1. ZrTiS3 in R-3: DFT-LDA bulk modulus K 90 GPa
2. Hf2Zr3Pt3 in P6_3/mcm: r2SCAN meta-GGA ρ_calc 12.79 g/cm^3, energy relative to competing phases 24 meV/atom, crystal binding energy relative to isolated atoms 6.76 eV/atom, electronic DOS g(EF) 0.82 per eV per atom
3. RuN3F2(001) in C2/m: r²SCAN+rVV10 γ_surf 0.06 J/m2
4. KUS3 in Cmcm: r²SCAN with independent particles and HSE06's gap polarization anisotropy of the absorption onset 0.40 eV, ion-clamped dielectric constant within the independent-particle approximation (IPA) 6.11, theoretical maximum solar cell efficiency for a film 30 nm thick 8.6 %, optical absorption coefficient α at 589 nm 0.55 per μm
5. Ag4Mn3PdO6 in C2/m: r2SCAN meta-GGA largest atomic magnetic moment 3.07 μ_B, saturation magnetization 0.00 T, magnitude of the spin polarisation of the Fermi-level density of states 0.00 %, energy gain of the FM state over the most stable alternative spin configuration -36 meV per magnetic atom
6. monoclinic GaAlO3 in C2/m, temperature: 300, grain: 20: Boltzmann equation in r²SCAN orientation-averaged phonon thermal conductivity at 300 K from r²SCAN Boltzmann transport calculations 26.63 W/mK, smallest principal value of the lattice thermal conductivity tensor at 300 K from the Boltzmann transport equation with r²SCAN 19.61 W/mK, ratio of maximum to minimum directional lattice thermal conductivity at 300 K from the Boltzmann transport equation with the r2SCAN functional 1.88, mean fractional phonon linewidth at T = 300 K from r²SCAN Boltzmann transport calculations 0.91 %, r2SCAN BTE coherent share of κ_lat at 300 K 1.05 %, mean phonon thermal conductivity κph at 300 K and 20 nm grain size calculated with the r2SCAN functional 8.1 W/mK
7. Gd9Ti6NbO28 in Pm: r²SCAN, with HSE06's ε∞ static dielectric constant κ 67.1
8. AgCdGa6Te10 in C2: r²SCAN+rVV10 heat of formation -0.37 eV/atom